First-principles data

[DFT-r2SCAN] In₂O₃ in the amorphous state, In atom (bonded to 5 O and 1 H; to 4 O without the defect; 2.04 Å from the defect) at interstitial H (charge -1; as H on metal; nearest metals In at 1.9 Å, In at 2.0 Å, In at 2.9 Å, In at 3.1 Å and In at 3.1 Å) (remark: such values missed their lab check, which had only other elements; a learned potential made the glass; usually not the lowest form at this charge): ¹¹⁵In nuclear quadrupole coupling constant (C_Q) = -273 MHz, asymmetry η_Q of the quadrupole coupling tensor = 0.67
[DFT-r2SCAN] low-density amorphous structure of InGaZnO₄ at 4.75 grams per cubic centimetre, In atom (bonded to 5 O at 2.09 to 2.19 Å), quenched structure 4, no defects (remark: such values missed their lab check, which had only other elements; a learned potential made the glass; the sign means little, as η is near 1): ¹¹⁵In nuclear quadrupole coupling constant (C_Q) = 228 MHz, asymmetry η_Q of the quadrupole coupling tensor = 0.94
[DFT-r2SCAN] amorphous InGaZnO_x (In/Ga/Zn molar ratio 4/1/1), In atom (bonded to 5 O; to 4 O without the defect; 3.89 Å from the defect) at an O vacancy holding one H (charge -1; as H on metal; the missing O was bonded to 4 In; nearest metals In at 1.8 Å, In at 2.0 Å, In at 2.6 Å, In at 2.8 Å and In at 3.4 Å) (remark: such values missed their lab check, which had only other elements; a learned potential made the glass; it may ionize in a larger cell; metals trap two of the electrons, and in HSE06 such forms are almost never as stable as charge +1; the sign means little, as η is near 1): ¹¹⁵In nuclear quadrupole coupling constant (C_Q) = 174 MHz, asymmetry η_Q of the quadrupole coupling tensor = 0.98
[LAK on r2SCAN geometries] amorphous InGaZnO_x (In/Ga/Zn molar ratio 2/1/1), In atom (neighbours O at 2.08, 2.10, 2.20, 2.20, 2.22 and 2.35 Å; nearest metal Ga at 3.05 Å; 2.58 Å from the defect) at interstitial H (charge +1; as a hydroxyl; nearest metals Zn at 2.3 Å, In at 2.6 Å, In at 2.7 Å, In at 2.9 Å and In at 2.9 Å) (remark: such values missed their lab check, which had only other elements; a learned potential made the glass): ¹¹⁵In nuclear quadrupole coupling constant (C_Q) = 260 MHz, asymmetry η_Q of the quadrupole coupling tensor = 0.08
[LAK on r2SCAN geometries] amorphous InGaZnO_x (In/Ga/Zn molar ratio 3/1/2), In atom (bonded to 5 O and 1 H; to 6 O without the defect; 2.29 Å from the defect) at an O vacancy holding one H (charge +1; as H on metal; the missing O was bonded to 2 In and 1 Ga; nearest metals In at 2.0 Å, In at 2.4 Å, Ga at 2.4 Å, Ga at 3.2 Å and Zn at 3.5 Å) (remark: such values missed their lab check, which had only other elements; a learned potential made the glass): ¹¹⁵In nuclear quadrupole coupling constant (C_Q) = -234 MHz
[DFT-r2SCAN] amorphous In-Zn-O with In:Zn = 2:1, In atom (with a share of the trapped electrons; neighbours O at 2.09, 2.20 and 2.33 Å; nearest metal In at 3.11 Å; 2.05 Å from the defect) at an O vacancy holding one H (charge -1; as H on metal; the missing O was bonded to 3 In; nearest metals In at 2.0 Å, In at 2.0 Å, In at 2.2 Å, In at 3.3 Å and In at 3.8 Å) (remark: such values missed their lab check, which had only other elements; a learned potential made the glass; the structure isn't a minimum in HSE06; it may ionize in a larger cell; metals trap two of the electrons, and in HSE06 such forms are almost never as stable as charge +1; includes a lasting rearrangement of the glass): ¹¹⁵In nuclear quadrupole coupling constant (C_Q) = -353 MHz, asymmetry η_Q of the quadrupole coupling tensor = 0.40
[LAK on r2SCAN geometries] amorphous In-Zn-O with In:Zn = 1:1, In atom (bonded to 5 O; 2.16 Å from the defect) at an O vacancy (charge 0; the missing O was bonded to 4 In; nearest metals In at 1.7 Å, In at 2.2 Å, In at 2.3 Å, In at 2.6 Å and Zn at 3.1 Å) (remark: such values missed their lab check, which had only other elements; a learned potential made the glass; includes a lasting rearrangement of the glass; the sign means little, as η is near 1): ¹¹⁵In nuclear quadrupole coupling constant (C_Q) = 119 MHz
[HSE06 on r2SCAN geometries] amorphous In-Ga-Zn oxide (In:Ga:Zn = 10:1:1), In atom (bonded to 5 O; to 6 O without the defect; 2.40 Å from the defect) at an O vacancy (charge +2; the missing O was bonded to 3 In; nearest metals In at 2.4 Å, In at 2.6 Å, In at 2.9 Å, In at 2.9 Å and Zn at 3.2 Å) (remark: such values missed their lab check, which had only other elements; a learned potential made the glass): ¹¹⁵In nuclear quadrupole coupling constant (C_Q) = -196 MHz
[HSE06 on r2SCAN geometries] amorphous In-Zn-O with In:Zn = 1:2, In atom (bonded to 6 O; 3.40 Å from the defect) at an O vacancy holding two H (charge 0; as two H on metals; the missing O was bonded to 4 In; nearest metals In at 2.3 Å, In at 2.6 Å, In at 2.6 Å, In at 2.8 Å and Zn at 3.0 Å) (remark: such values missed their lab check, which had only other elements; a learned potential made the glass): ¹¹⁵In nuclear quadrupole coupling constant (C_Q) = 299 MHz
[HSE06 on r2SCAN geometries] amorphous In-Ga-Zn oxide (In:Ga:Zn = 1:3:6), In atom (bonded to 6 O; 2.68 Å from the defect) at interstitial H (charge -1; as a hydroxyl; nearest metals Zn at 2.4 Å, Zn at 2.7 Å, In at 2.7 Å, In at 2.7 Å and In at 2.8 Å) (remark: such values missed their lab check, which had only other elements; a learned potential made the glass; metals trap two of the electrons, and in HSE06 such forms are almost never as stable as charge +1; includes a lasting rearrangement of the glass): ¹¹⁵In nuclear quadrupole coupling constant (C_Q) = -350 MHz
[HSE06 on r2SCAN geometries] amorphous In-Zn-O with In:Zn = 1:5, In atom (bonded to 6 O; 3.80 Å from the defect) at an O vacancy (charge 0; the missing O was bonded to 4 Zn; nearest metals Zn at 1.5 Å, Zn at 1.8 Å, Zn at 2.0 Å, Zn at 2.4 Å and Zn at 3.2 Å) (remark: such values missed their lab check, which had only other elements; a learned potential made the glass): ¹¹⁵In nuclear quadrupole coupling constant (C_Q) = -193 MHz
[LAK on r2SCAN geometries] amorphous InGaZnO_x (In/Ga/Zn molar ratio 2/1/2), In atom (bonded to 5 O; to 6 O without the defect; 2.16 Å from the defect) at an O vacancy (charge 0; the missing O was bonded to 2 In and 2 Zn; nearest metals In at 2.0 Å, In at 2.2 Å, Zn at 2.6 Å, Zn at 3.1 Å and In at 3.7 Å) (remark: such values missed their lab check, which had only other elements; a learned potential made the glass; it may ionize in a larger cell): ¹¹⁵In nuclear quadrupole coupling constant (C_Q) = 164 MHz
[LAK on r2SCAN geometries] amorphous In-Zn-O with In:Zn = 5:1, In atom (bonded to 6 O; 2.67 Å from the defect) at interstitial H (charge +1; as a hydroxyl; nearest metals In at 2.6 Å, In at 2.7 Å, In at 2.9 Å, In at 3.0 Å and In at 3.2 Å) (remark: such values missed their lab check, which had only other elements; a learned potential made the glass; the sign means little, as η is near 1): ¹¹⁵In nuclear quadrupole coupling constant (C_Q) = -219 MHz
[DFT-r2SCAN] amorphous In-Ga-Zn oxide (In:Ga:Zn = 1:2:1), In atom (bonded to 5 O; 2.66 Å from the defect) at interstitial H (charge -1; as a hydroxyl; nearest metals Ga at 2.5 Å, Ga at 2.6 Å, Ga at 2.6 Å, In at 2.7 Å and Ga at 3.4 Å) (remark: such values missed their lab check, which had only other elements; a learned potential made the glass; metals trap two of the electrons, and in HSE06 such forms are almost never as stable as charge +1; includes a lasting rearrangement of the glass; the sign means little, as η is near 1): ¹¹⁵In nuclear quadrupole coupling constant (C_Q) = -142 MHz, asymmetry η_Q of the quadrupole coupling tensor = 0.98
[LAK on r2SCAN geometries] amorphous InGaZnO_x (In/Ga/Zn molar ratio 5/1/3), In atom (bonded to 5 O; 3.93 Å from the defect) at an O vacancy holding two H (charge 0; as two H on metals; the missing O was bonded to 3 In and 1 Zn; nearest metals In at 1.9 Å, In at 2.5 Å, In at 2.5 Å, Zn at 2.6 Å and In at 3.6 Å) (remark: such values missed their lab check, which had only other elements; a learned potential made the glass): ¹¹⁵In nuclear quadrupole coupling constant (C_Q) = 157 MHz
[HSE06 on r2SCAN geometries] amorphous In-Ga-Zn oxide (In:Ga:Zn = 2:1:3), In atom (bonded to 6 O at 2.09 to 2.47 Å), defect-free, quenched sample 2 (remark: such values missed their lab check, which had only other elements; a learned potential made the glass; the sign means little, as η is near 1): ¹¹⁵In nuclear quadrupole coupling constant (C_Q) = -242 MHz
[DFT-r2SCAN] amorphous InGaZnO_x (In/Ga/Zn molar ratio 4/2/3), In atom (neighbours O at 2.01, 2.03, 2.11 and 2.11 Å; nearest metal Zn at 3.20 Å; 2.57 Å from the defect) at an O vacancy (charge +2; the missing O was bonded to 2 In and 1 Zn; nearest metals Zn at 2.0 Å, In at 2.4 Å, In at 2.6 Å, In at 3.1 Å and Zn at 3.1 Å) (remark: such values missed their lab check, which had only other elements; a learned potential made the glass): ¹¹⁵In nuclear quadrupole coupling constant (C_Q) = 326 MHz, asymmetry η_Q of the quadrupole coupling tensor = 0.41
[DFT-r2SCAN] amorphous In-Ga-O with In:Ga = 1:2, In atom (bonded to 5 O; 3.50 Å from the defect) at an O vacancy holding two H (charge +2; as one H on metal and a hydroxyl; the missing O was bonded to 1 In and 2 Ga; nearest metals Ga at 1.8 Å, In at 2.1 Å, Ga at 2.2 Å, In at 3.3 Å and Ga at 3.6 Å) (remark: such values missed their lab check, which had only other elements; a learned potential made the glass; the structure isn't a minimum in HSE06): ¹¹⁵In nuclear quadrupole coupling constant (C_Q) = -158 MHz, asymmetry η_Q of the quadrupole coupling tensor = 0.89
[DFT-r2SCAN] amorphous InGaZnO_x (In/Ga/Zn molar ratio 2/2/1), In atom (bonded to 6 O; 3.06 Å from the defect) at interstitial H (charge -1; as a hydroxyl; nearest metals Ga at 2.7 Å, In at 2.7 Å, In at 2.8 Å, In at 2.9 Å and In at 3.1 Å) (remark: such values missed their lab check, which had only other elements; a learned potential made the glass; metals trap two of the electrons, and in HSE06 such forms are almost never as stable as charge +1): ¹¹⁵In nuclear quadrupole coupling constant (C_Q) = 215 MHz, asymmetry η_Q of the quadrupole coupling tensor = 0.23
[LAK on r2SCAN geometries] amorphous In-Ga-O with In:Ga = 2:1, In atom (bonded to 6 O at 2.08 to 2.29 Å), quenched structure 2, no defects (remark: such values missed their lab check, which had only other elements; a learned potential made the glass): ¹¹⁵In nuclear quadrupole coupling constant (C_Q) = 195 MHz
[LAK on r2SCAN geometries] amorphous InGaZnO_x (In/Ga/Zn molar ratio 3/1/1), In atom (bonded to 4 O at 2.01 to 2.13 Å), quenched structure 2, no defects (remark: such values missed their lab check, which had only other elements; a learned potential made the glass): ¹¹⁵In nuclear quadrupole coupling constant (C_Q) = 196 MHz